First-principles data

[r2SCAN ΔSCF on HSE06 geometries] amorphous Si3N4 capped with amorphous Al2O3, N atom (bonded to 3 Si at 1.68 to 1.75 Å; 3.9 Å into the amorphous Si3N4 from the interface) in a stack (remark: atoms' shifts narrowly missed their lab check; one small model of the interface): core-level N 1s binding-energy shift (relative to the mean line inside the amorphous Si3N4) = 0.12 eV
[HSE06 ΔSCF on r2SCAN+rVV10 geometries] hydroxylated α-cristobalite SiO2(101) (single silanols, 4.9 OH/nm²), N atom (in C12H29HfN3; bonded to 2 C and Hf; N-C 1.46 Å, N-Hf 2.02 Å; one of 2 alike) of the adsorbed product of the step O-Hf(NEt2)3* + H → O-Hf(NEt2)2(NEtCHMe)* + H2 (earlier: Hf(NEt2)4 binds at O-H and loses NEt2 as HNEt2), adsorbate coverage of 0.61 per nm² (remark: not checked against measurements; the product may have lower forms): core-level N 1s binding-energy shift (relative to N bonded to 2 C and Hf in gaseous Hf(NEt2)4) = 0.17 eV
[r2SCAN ΔSCF on r2SCAN+rVV10 geometries] Si3N4 (amorphous, 4.3 NH2 + 4.3 NH per nm²), N atom (in C6H18HfN3; bonded to 2 C and Hf; N-C 1.45 Å, N-Hf 2.02 Å) of the adsorbed product of the step N-H* + Hf(NMe2)4 → N-Hf(NMe2)3* + HNMe2, adsorbate coverage of 0.86 per nm² (remark: not checked against measurements; one small patch, and a learned potential made the glass; the surface is metastable, as it has a lower form; the product may have lower forms): core-level N 1s binding-energy shift (relative to N bonded to 2 C and Hf in gaseous Hf(NMe2)4) = -0.75 eV, initial-state part of the N 1s shift (relative to N bonded to 2 C and Hf in gaseous Hf(NMe2)4) = 0.19 eV, final-state (screening) part of the N 1s shift (relative to N bonded to 2 C and Hf in gaseous Hf(NMe2)4) = -0.94 eV
[HSE06 ΔSCF on r2SCAN geometries] wurtzite AlN, pair made of an oxygen atom occupying a nitrogen lattice site and a nitrogen vacancy defect (ON–VN), charge -2, atom: N with 4 Al at 1.83 to 1.91 Å, 3.2 Å from the defect (remark: such values missed their lab check): core-level N 1s binding-energy shift (relative to the perfect crystal) = -1.44 eV
[HSE06 ΔSCF on r2SCAN geometries] C (Fd-3m, no. 227), pair made of substitutional germanium and substitutional nitrogen (GeC–NC), charge -1, atom: N with 2 C at 1.38 Å and 1 Ge at 1.71 Å, part of the defect (remark: such values missed their lab check): core-level N 1s binding-energy shift (relative to N on C's site at charge +1) = -6.82 eV
[HSE06 ΔSCF on r2SCAN geometries] 4H-SiC (P63mc, no. 186), pair made of a nitrogen atom occupying a carbon lattice site and a phosphorus atom occupying a silicon lattice site (NC–PSi), 4H polytype, charge 0, on the C site with 4 Si at 1.88 to 1.90 Å and the Si site with 4 C at 1.88 to 1.89 Å, atom: N with 3 Si at 1.78 Å, part of the defect (remark: such values missed their lab check): core-level N 1s binding-energy shift (relative to N on C's site at charge +1) = -1.92 eV
[HSE06 ΔSCF on r2SCAN+rVV10 geometries] amorphous HfO2 with 6.7 OH per nm², N atom (bonded to H, N and C; donating an H bond to O) of intact adsorbed benzotriazole, coverage 0.84 per nm² (remark: not checked against measurements; one small patch, and a learned potential made the glass): core-level N 1s binding-energy shift (relative to N bonded to H, C and N in gaseous benzotriazole) = -1.15 eV
[HSE06 ΔSCF] Si3N4 on Si(111), N atom (bonded to 2 Si at 1.65 to 1.67 Å with an angle of 120°; 0.0 Å from the defect's centre; 0.8 Å into the amorphous Si3N4 from the interface) at an N dangling bond (backed by two Si) (charge -1; 0.8 Å into the amorphous Si3N4 from the interface) in a stack (remark: atoms' shifts narrowly missed their lab check; one small model of the interface): core-level N 1s binding-energy shift (relative to the same atom without the defect) = -2.81 eV
[PBEsol ΔSCF on r2SCAN geometries] a-HfO2 between two TiN(001) contacts (5.2 extra O/nm²), N atom (bonded to 1 N at 1.38 Å and 3 Ti at 2.10 to 2.25 Å; bonded to the added N; in the electrode's outer plane) at interstitial N (1.2 Å outside the electrode's outer plane) in a stack (remark: atoms' shifts narrowly missed their lab check; one small model of the interface; the stack has a lower, rebuilt form; includes a wider rearrangement of the stack): core-level N 1s binding-energy shift (relative to the same atom without the defect) = 1.32 eV, initial-state part of the N 1s shift (relative to the same atom without the defect) = 1.16 eV, final-state (screening) part of the N 1s shift (relative to the same atom without the defect) = 0.16 eV
[r2SCAN ΔSCF on r2SCAN+rVV10 geometries] hydroxyl-covered (0001) face of alpha-Al2O3 bearing 15.3 bridged OH groups per square nanometre, N atom (bonded to 2 C and Zr; accepting an H bond from O; one of 4 alike) of intact adsorbed Zr(NEtMe)4, adsorbate coverage of 0.73 per nm² (remark: not checked against measurements): core-level N 1s binding-energy shift (relative to N bonded to 2 C and Zr in gaseous Zr(NEtMe)4) = -0.80 eV, initial-state part of the N 1s shift (relative to N bonded to 2 C and Zr in gaseous Zr(NEtMe)4) = -0.08 eV, final-state (screening) part of the N 1s shift (relative to N bonded to 2 C and Zr in gaseous Zr(NEtMe)4) = -0.72 eV
[r2SCAN ΔSCF on r2SCAN+rVV10 geometries] Ir(111) surface with a 1/4 ML (2×2) oxygen overlayer in fcc hollow sites, N atom (bonded to O, and to Ir of the surface) of intact adsorbed NO, adsorbate coverage of 0.98 per nm² (remark: not checked against measurements): core-level N 1s binding-energy shift (relative to N bonded to 3 H in gaseous NH3, after adding the adsorbate-free surface's work function) = 1.01 eV, initial-state part of the N 1s shift (relative to N bonded to 3 H in gaseous NH3, after adding the adsorbate-free surface's work function) = 7.05 eV, final-state (screening) part of the N 1s shift (relative to N bonded to 3 H in gaseous NH3, after adding the adsorbate-free surface's work function) = -6.04 eV
[RPBE ΔSCF on r2SCAN+rVV10 geometries] pristine rhodium (111) substrate, N atom (bonded to 2 C and Si, and to Rh of the surface; one of 2 alike) of intact adsorbed SiH(NMe2)3, adsorbate coverage of 1.01 per nm² (remark: not checked against measurements; partly dissociated, with a bond stretched by over 18%; at best metastable, as a reacted form is lower): core-level N 1s binding-energy shift (relative to N bonded to 2 C and Si in gaseous SiH(NMe2)3, after adding the adsorbate-free surface's work function) = -0.47 eV
[PBEsol ΔSCF on r2SCAN geometries] 2H-WSe2, pair made of a nitrogen atom occupying a selenium lattice site and a nitrogen atom occupying a selenium lattice site (NSe–NSe), 2H polytype, at the measured lattice, charge 0, atom: N with 3 W at 2.00 to 2.02 Å, part of the defect (remark: such values missed their lab check): core-level N 1s binding-energy shift (relative to N on Se's site at charge -1) = 0.58 eV
[HSE06 ΔSCF] GaN(1-100)–SiO2 interface structure, N atom (bonded to 4 Ga at 1.92 to 1.95 Å; 1.7 Å into the GaN from the interface) in a stack (remark: atoms' shifts narrowly missed their lab check; one small model of the interface): core-level N 1s binding-energy shift (relative to the mean line inside the GaN) = 0.00 eV
[RPBE ΔSCF on r2SCAN+rVV10 geometries] pristine C54 TiSi2(001), N atom (bonded to H and 2 Si) of intact adsorbed SiMe3(NHSiMe3), adsorbate coverage of 0.64 per nm² (remark: not checked against measurements; the thin slab distorts; the surface is metastable, as it has a lower form; a bond of the surface opens; the hole is probably overscreened in this small cell): core-level N 1s binding-energy shift (relative to N bonded to H and 2 Si in gaseous SiMe3(NHSiMe3), after adding the adsorbate-free surface's work function) = -0.60 eV
[LAK ΔSCF on r2SCAN geometries] orthorhombic Hf0.5Zr0.5O2 between TiN(111) electrodes with 5.6 more O per nm², N atom (bonded to 1 Al at 2.04 Å and 5 Ti at 2.07 to 2.23 Å; bonded to the added Al; 1.0 Å into the electrode from the electrode's outer plane that the polarization points towards) at Al on Ti's site (in the electrode's outer plane that the polarization points towards) in a stack (remark: atoms' shifts narrowly missed their lab check; one small model of the interface; the oxide has a head-to-head domain wall): core-level N 1s binding-energy shift (relative to the same atom without the defect) = -0.24 eV